Calculations on Be8SeO7 (P3m1) with vdW-DF3-opt2 yield a cell volume per atom of 8 Å³/atom. With HSE06, we obtain for the lanthanum zirconium lead oxide La4ZrPb3O4 (I4mm) a cell volume per atom of 24 Å³/atom.